α-PbO2-type germanium dioxide, Li_Ge, substitution level 1/8
functional: r2SCAN
total spin moment ms of the cell: 3 μ_B
highest spin moment of any atom: 0.571 μ_B

Hf2 Pt1 S4 Se2 (P3m1, No. 156), V_S[0] (site 4 of 4), 36 atoms per supercell
functional: r2SCAN+D3(BJ)
remark: doubtful: the moment doesn't fit the electron count, so bands are partly filled on this k-mesh
total spin moment ms of the cell: 1.875 μ_B
highest spin moment of any atom: 0.203 μ_B